Formula & Case & Functional & Remark & Result \\
\hline
Pca2₁ Hf$_{0.5}$Zr$_{0.5}$O$_{2}$ with 3.12% Be on cation sites, compensated by vacancies on 1.56% of O sites & Zr$_{16}$Hf$_{15}$BeO$_{63}$ SQS (one configuration), (001) film, in-plane strain +2% biaxial, single domain, long axis labelled 1, polarization axis labelled 3 with its sense taken from the fluorite parent & r2SCAN+rVV10 & not checked against measurements & elastic stiffness coefficient c44 (Voigt notation) 81 GPa; elastic stiffness coefficient c55 (Voigt notation) 65 GPa; elastic stiffness coefficient c66 (Voigt notation) 96 GPa \\
bond scission of adsorbed MoO(OH)I$_{2}$ that gives MoO$_{2}$I$_{2}$* and H* on molybdenum (111) & - & RPBE//rev-vdW-DF2 & the barrier may be far too high, as the path may not begin at the reactant's lowest pose & activation barrier relative to the adsorbed reactant 1.71 eV \\
baddeleyite-type HfO$_{2}$ & interstitial Ni, charge +1, spin 1/2, about Ci symmetry, nucleus: Hf with 7 O at 2.04 to 2.25 Å, 3.78 Å from the atom with the most spin, mean of 2 alike & HSE & hardly checked against measurements for such a metal; the isotropic part lacks core polarization & hafnium-177 hyperfine interaction tensor eigenvalue closest to zero 0.88 MHz; intermediate-magnitude principal value of the ¹⁷⁷Hf hyperfine tensor 1.01 MHz; largest-magnitude principal value of the ¹⁷⁷Hf hyperfine tensor 1.89 MHz \\
α-cristobalite SiO$_{2}$(101) surface with 4.9 single silanol groups per nm² & Cl atom (bonded to Si; accepting an H bond from O; one of 2 alike) of intact adsorbed SiCl2, surface coverage 0.61 nm⁻² & HSE06 ΔSCF on r2SCAN+rVV10 geometries & not checked against measurements; at best metastable, as a reacted form is lower & Cl 2p3/2 core-electron binding energy shift (ΔCEBE) relative to Cl bound to Si in an isolated SiCl$_{2}$ molecule -1.41 eV \\
second transition state in the aqueous cleavage of the Si-C bond of Si(CH2SiH3)2(OH)-CH2SiH3 (a cluster model of SiC or SiCO) by F⁻ & 3 further explicit waters, etchant at 1 mol/L, associative path; at this point: Si-C breaks and H transfer & B3LYP-D4/C-PCM & - & Si–C(leaving group) distance 2.715 Å; absolute value of the imaginary frequency 292 cm^-1 \\
CN-covered N/Ti-terminated TiN(100) & periodic surface cell of 1.07 square nanometres & rev-vdW-DF2 & - & work function at an adsorbate density of 3.7 nm⁻² 5.84 eV; adsorbate Bader charge, averaged over the adlayer, at 3.7 adsorbates/nm² -0.71 e; work function at an adsorbate density of 4.7 nm⁻² 6.18 eV; adsorbate Bader charge, averaged over the adlayer, at 4.7 adsorbates/nm² -0.68 e; work function at an adsorbate density of 5.6 nm⁻² 6.44 eV; adsorbate Bader charge, averaged over the adlayer, at 5.6 adsorbates/nm² -0.66 e \\
decomposition of adsorbed Mo(HBr)N to adsorbed MoN and HBr over the Mo/N-terminated (001) surface of β-Mo$_{2}$N & - & RPBE//rev-vdW-DF2 & this method puts whole depositions too far uphill & reaction energy relative to isolated adsorbed species, without coadsorbate interactions 0.37 eV \\
amorphous oxide with a metal composition of In:Ga:Zn = 1:1:4 & O atom (bonded to 1 Ga and 3 Zn; 2.90 Å from the defect) at interstitial H (charge -1; as a hydroxyl; nearest metals Zn at 2.5 Å, Zn at 2.6 Å, In at 2.7 Å, In at 2.8 Å and Zn at 2.9 Å) & r²SCAN & such values missed their lab check; a learned potential made the glass; it may ionize in a larger cell; metals trap two of the electrons, and in HSE06 such forms are almost never as stable as charge +1 & ¹⁷O QCC (C_Q) 2.51 MHz; quadrupole asymmetry parameter η 0.43 \\